Simulation summary

At the r2SCAN meta-GGA level, Ag and Te on each other's sites in Ag2TeS3 (Cc) (charge: 0) shows an antisite pair formation energy (nearby sites) of 1.96 eV. At the r2SCAN meta-GGA level, Zr2MnRh (P4/mmm, no. 123) shows a Weiss temperature θW of 995 K. According to GW (G0W0 from r2SCAN), Ag2HgO2 (P4_32_12, no. 96) has a computed minimum direct band gap of 1.43 eV, a computed band-gap energy (incl. SOC) of 1.42 eV and a computed lowest direct energy gap with spin–orbit effects of 1.42 eV. At the r2SCAN with spin–orbit coupling level, NiRuRh2 (P4/mmm) shows a Ru orbital magnetic moment (spin quantization axis along c) of 0.009 μB, a Rh orbital magnetic moment (spin quantization axis along c) of 0.019 μB and a m_orb(Rh) for M ∥ a of 0.016 μB. At the r2SCAN meta-GGA level, SrIr2Ga5 (Immm, no. 71) shows a principal component of the electric field gradient at the iridium site of -10.4 ×10²¹ V/m² and an EFG asymmetry (Ir) of 0.69. According to r2SCAN with spin–orbit coupling, MnRuPdSn (I-4m2, no. 119) has a Mn orbital magnetic moment (spin quantization axis along c) of 0.023 μB, a Sn orbital magnetic moment (spin quantization axis along c) of 0.002 μB, a m_orb(Mn) for M ∥ a of 0.021 μB and a m_orb(Sn) for M ∥ a of 0.001 μB. According to r2SCAN meta-GGA, the 193Ir Mössbauer spectrum of NiIrAsO6 (P-31c) has an Ir quadrupole splitting of 0.50 mm/s, a principal component of the electric field gradient at the iridium site of 3.25 ×10²¹ V/m² and an EFG asymmetry (Ir) of 0.00. At the r2SCAN meta-GGA level, Ti3MoIr (Cmcm) shows an abs(CQ) for Ir of 53.4 MHz and a position of the highest-frequency peak in the iridium NQR spectrum of 27.1 MHz. At the r2SCAN meta-GGA level, V12PtAl3 (Pmmm, no. 47) shows a principal component of the electric field gradient at the platinum site of -0.98 ×10²¹ V/m² and an EFG asymmetry (Pt) of 0.51. According to r2SCAN meta-GGA, Ca3Au2 (R-3, no. 148) has a principal component of the electric field gradient at the gold site of -11.4 ×10²¹ V/m², an EFG asymmetry (Au) of 0.69, an abs(CQ) for Au of 151 MHz and a position of the highest-frequency peak in the gold NQR spectrum of 81.1 MHz. According to r2SCAN meta-GGA, Ta3PdAu (I4mm) has an abs(CQ) for Au of 161 MHz and a position of the highest-frequency peak in the gold NQR spectrum of 80.6 MHz. According to r2SCAN with spin–orbit coupling, NbMnRuAl (F-43m, no. 216) has a magnetic anisotropy energy (MAE) of -0.14 meV per magnetic atom. At the r2SCAN with spin–orbit coupling level, p-type carriers in Sb3SeS3 (P-1, no. 2) (remark: The undoped crystal's own electrons and holes change the coefficient by 10 μV/K or more up to 10²¹ per cm³ at 300 K, up to 10²¹ at 600 K and up to 10²¹ at 900 K, and the second set's often at heavier doping and lower temperature too. Those values, of which some even have their sign reversed, hang on the overlap, and on giving electrons and holes the same relaxation time. r2SCAN can close a real gap. HSE06 gives these bands no gap) shows a Seebeck coefficient at 300 K and a carrier concentration of 1e+21 cm⁻³ of -4 μV/K. At the r2SCAN with spin–orbit coupling level, MnCoP6 (C2/m, no. 12) shows a magnetic anisotropy constant K of 0.13 MJ/m³ and a magnetic anisotropy energy (MAE) of 0.097 meV per magnetic atom. According to r2SCAN meta-GGA, Ba3Ru2TaO9 (P6_3/mmc, no. 194) has a Curie temperature of 39 K, a TMF of 55 K, a Weiss temperature θW of 55 K and an energy span of the magnon dispersion of 77 meV. At the r2SCAN meta-GGA level, Os-189 Mossbauer data on TlOs(PO4)2 (P-3, no. 147) shows a quadrupole coupling eQV_zz at the Os site of -2.88 mm/s, a principal component of the electric field gradient at the osmium site of -4.05 ×10²¹ V/m² and an EFG asymmetry (Os) of 0.32. At the HSE06 with spin–orbit coupling level, negative charge carriers (e⁻) in 6H-zinc selenide shows a Seebeck coefficient at 300 K and a carrier concentration of 1e+20 cm⁻³ of -23 μV/K. At the HSE06 hybrid DFT level, a H interstitial (H(i)) in Cu2GeS3 (copper germanium sulfide) (Imm2, no. 44) shows a (-/+) transition level above the valence band of 0.49 eV and a (-/+) transition level below the conduction band of 0.15 eV. According to r2SCAN meta-GGA, HfTiAu (P4/nmm) has a principal component of the electric field gradient at the gold site of -18.8 ×10²¹ V/m², an EFG asymmetry (Au) of 0.00, an abs(CQ) for Au of 249 MHz and a position of the highest-frequency peak in the gold NQR spectrum of 124 MHz. At the r2SCAN with spin–orbit coupling level, TaNiIrAl (I-4m2) shows a magnetic anisotropy constant K of 1.26 MJ/m³, a magnetic anisotropy energy (MAE) of 0.45 meV per magnetic atom, an anisotropy field of 15 T, a magnetic hardness parameter κ of 6.03 and an upper bound on (BH)_max of 9 kJ/m³. At the r2SCAN with spin–orbit coupling level, Cr2AlB6 (P6/mmm, no. 191) shows a Cr orbital magnetic moment (spin quantization axis along c) of 0.000 μB and a m_orb(Cr) for M ∥ a of -0.015 μB. According to r2SCAN meta-GGA, Au-197 Mossbauer data on Ca5Au2Cd (I4/mcm, no. 140) has an Au quadrupole splitting of -1.13 mm/s, a principal component of the electric field gradient at the gold site of -10.7 ×10²¹ V/m² and an EFG asymmetry (Au) of 0.07. At the r2SCAN+rVV10 level, MgHg2Te3 (Cc, no. 9) shows a root-mean-square displacement of Mg along one axis at 298 K of 0.154 Å, a root-mean-square displacement of Hg along one axis at 298 K of 0.202 Å and a root-mean-square displacement of Te along one axis at 298 K of 0.150 Å. At the r2SCAN meta-GGA level, the 197Au Mössbauer spectrum of Hf3NiAu2Al3 (P-62m) shows an Au quadrupole splitting of -1.96 mm/s, a principal component of the electric field gradient at the gold site of -18.5 ×10²¹ V/m² and an EFG asymmetry (Au) of 0.00. According to r2SCAN with spin–orbit coupling, ZrCrAl5 (P4/mmm, no. 123) has a Zr orbital magnetic moment (spin quantization axis along c) of -0.002 μB, a Cr orbital magnetic moment (spin quantization axis along c) of -0.005 μB, a m_orb(Zr) for M ∥ a of -0.001 μB and a m_orb(Cr) for M ∥ a of 0.001 μB. According to r2SCAN+rVV10 with HSE06 band edges, ZnAs (100) [Pbca]/Si2CN4 (100) [Aea2] has a valence band lineup (ZnAs measured from Si2CN4) of 2.43 eV and a conduction band lineup (ZnAs measured from Si2CN4) of -2.43 eV. According to r2SCAN+rVV10, Cs3O (tricesium monoxide) (P6_3/mcm, no. 193) has a N(EF) of 0.29 per eV per atom and a bare electronic specific heat coefficient γ of 2.76 mJ/(mol K²). At the r2SCAN meta-GGA level, Hf6IrN (P-1, no. 2) shows a principal component of the electric field gradient at the iridium site of 22.4 ×10²¹ V/m², an EFG asymmetry (Ir) of 0.31, an abs(CQ) for Ir of 442 MHz and a position of the highest-frequency peak in the iridium NQR spectrum of 225 MHz. According to r2SCAN with HSE06 band edges, a F-on-O substitution (FO) in Wadsley–Roth Nb9O21(PO4) (I-4, no. 82) (at (0.18, 0.78, 0.02), Wyckoff 8g, synthesis conditions most conducive to this defect) (remark: further charges may be stable; By its imaginary polar vibration the perfect crystal would distort at 0 K, and these numbers are for the undistorted form) has a formation energy with the Fermi level at midgap of -1.64 eV. At the r2SCAN meta-GGA level, amorphous W59Ni25Ti9Al7 (remark: a learned potential made the glass) shows a Young modulus of 163.142 GPa. According to r2SCAN meta-GGA, Au-197 Mossbauer data on Pd5Pt6Au (Immm, no. 71) has an Au quadrupole splitting of 0.06 mm/s. At the r2SCAN with spin–orbit coupling level, FeRh3 (I4/mmm, no. 139) shows a m_orb(Fe) for M ∥ a of 0.061 μB and a μ_orb of Fe (spins ∥ [0 1 −0.32]) of 0.059 μB.